Crystal	Symmetry	Case	Functional	Remark	Result	observed
ordered Cd0.4Zn0.6O	Cm	-	DFT-r2SCAN	-	computed bandgap energy 0.49 eV	Cd0.4Zn0.6O (alloy, wurtzite, P63mc): optical gap = 2.95 eV (direct, electrodeposited polycrystalline film, optical transmission)
BaSrPCl	P3m1	-	DFT-PBEsol	-	mean atomic volume 35.1 Å3/atom	-
Fr2AgAsCl6	Fm-3m	+2.4% biaxial strain in the (001) plane, other dimensions held	r2SCAN+rVV10	-	E(ε) − E(0) 7.062 meV per atom; mean in-plane stress σ∥ (positive = tensile) 1.533 GPa	-
BiIn2Au2Sb	R3m	-	SevenNet-l3i5 (machine-learned potential)	-	mean atomic volume 26.7 Å3/atom	-
BiGaO3	Pcca	-2.4% uniaxial strain along [001]	r2SCAN+D4	-	lowest zone-center optical phonon frequency (negative if imaginary) 35.09 1/cm; mean high-frequency relative permittivity 4.838; n_avg (long-wavelength limit, mean over directions) 2.200	-
ordered Nb2BSn0.5Ge0.5	P-6m2	-	DFT-r2SCAN	-	unit-cell parameter a 3.313 angstrom; lattice parameter c 13.19 angstrom; density ρ 7.741 g/cc; mean nearest-neighbour distance 2.409 angstrom	-
NbTa2N3	Ima2	-	DFT-PBEsol	-	electron-phonon resistivity at 300 K 11.5 μΩ·cm	-
NaGeAs	R3m	-	DFT (LDA)	doubtful: the gap is so narrow that the bands may be inverted	conduction-band effective mass 0.24 m_e	-
Co8Pd	I4/mmm	(001) plane strained biaxially by +3%	SevenNet-0 (machine-learned potential)	-	mean atomic volume 11.5 Å3/atom	-
GaHgAg2F6	C2/m	-	PET-MAD-S 1.6 (machine-learned potential)	without LO-TO splitting	highest Γ-point phonon frequency 535 1/cm	-
Rh5Sn	Cmmm	-	PBEsol+DMFT	-	maximum long-time d-shell magnetic moment in the paramagnetic phase 0.143 μ_B; max. d-shell μ_inst 1.283 μ_B; quasiparticle mass enhancement 1/Z 1.232	-
AgCo2Sc	P4/mmm	-	DFT (LDA)	-	net spin moment 0.42 μ_B/atom	-
ordered Zr0.5Ti0.5N	P-6	-	DFT-HSE06	-	computed bandgap energy 0.00 eV	-
PtSSe	R-3m	[1-100]–[0001] shear strain: +5.4%	HSE06+D3(BJ)	-	computed minimum direct band gap 1.245 eV; E(ε) − E(0) 2.188 meV per atom; shear stress 0.448 GPa	-
ordered CuIn0.5Ga0.5O2	P2/m	-	PET-OMAD-S (machine-learned potential)	-	lowest zone-center optical phonon frequency (negative if imaginary) 49.73 1/cm	-
ordered Zr0.5Ti0.5Se3	Pm	-	r2SCAN-L	doubtful: it includes the strain energy of another functional's geometry	formation energy per atom -1.02 eV per atom	-
PtK2S2	Cmc21	under an applied pressure of 4 GPa	DFT-PBEsol	without LO-TO splitting	highest Γ-point phonon frequency 373 1/cm	-
ZnNiVTi3	Imm2	-	DFT-r2SCAN	-	average distance from V to its 12 nearest neighbors 2.777 angstrom	-
LiNbO3-type ZnTiO3	R3c	-4.5% uniaxial strain along [0001], other dimensions held	DFT-r2SCAN	-	lowest zone-center optical phonon frequency (negative if imaginary) 134.1 1/cm; mean high-frequency relative permittivity 5.686; n_avg (long-wavelength limit, mean over directions) 2.385; double refraction (ne − no) -0.154	-
Al2Ga3BAs6	P3m1	-	GW (G₀W₀@r2SCAN)	-	computed bandgap energy 0.73 eV	-
BaCu2GeSe4	I222	+0.75% biaxial strain in the (001) plane	DFT-r2SCAN	-	E(ε) − E(0) 0.646 meV per atom; mean in-plane stress σ∥ (positive = tensile) 0.525 GPa	-
B4PAs2Sb	Pmm2	-	GFN1-xTB (tight binding)	-	lowest zone-center optical phonon frequency (negative if imaginary) 116.9 1/cm	-
MgCs2I3Cl	Immm	-	DFT (LDA)	-	computed minimum direct band gap 2.984 eV	-
NaAlSe2	P-3m1	-	PET-OMat-S (machine-learned potential)	-	Hill shear modulus 26.84 GPa; Hill Young's modulus EH 67.58 GPa; C11 101.1 GPa; C12 33.72 GPa; C13 18.01 GPa; C33 83.76 GPa	-